Simulation summary

Crystal  Space group  Theory  Absolute value of the nuclear quadrupole coupling constant of oxygen [MHz]  Highest-frequency O NQR line [MHz]
Ga₂Ca₃Si₃O₁₂  Ia-3d, cubic  r2SCAN  4.67  1.35